DFT results

| Formula | Case | Functional | Remark | Isotropic component of the germanium-73 hyperfine tensor [MHz] | ⁷³Ge axial hyperfine parameter b (defined by A∥ = a + 2b) [MHz] |
|---|---|---|---|---|---|
| zinc-blende Si$_{0.5}$Ge$_{0.5}$ | point defect $\mathrm{Cu_{Si}}$, an ordered alloy, charge 0, spin 1/2, about Cs symmetry, nucleus: Ge with 4 Si at 2.40 to 2.41 Å, 3.95 Å from the atom with the most spin | HSE06 hybrid DFT | not the lowest state that a search found; not HSE06's ground state; probably depends on the cell's size; a mean over unlike nuclei or directions; sensitive to the k-mesh; rough, as it's sensitive to the k-mesh; the isotropic part lacks core polarization | -6.00 | -2.08 |
| β-silicon nitride | $\mathrm{H_{i}}$–$\mathrm{Ge_{Si}}$ pair, charge 0, spin 1/2, about Cs symmetry, nucleus: Ge with 3 N at 1.85 to 1.88 Å, part of the defect and with the most spin | r2SCAN on HSE06 geometries | this charge is never the stable one; the isotropic part lacks core polarization | -542 | -20.8 |